DFT results

According to DFT-r2SCAN, Zr3PtAu2Al3 in P-62m has a permittivity at 633 nm (ε1) of 5.8 and a permittivity at 633 nm (ε2) of 23.
At the DFT-r2SCAN level, Tl2PtC4N4 in P21/c shows an elastic constant (C44) of 4.1 GPa, an elastic constant (C55) of 9.4 GPa, an elastic constant (C66) of 4.6 GPa, an elastic constant (C15) of -5.6 GPa, an elastic constant (C25) of 1.6 GPa and an elastic constant (C35) of -6.6 GPa.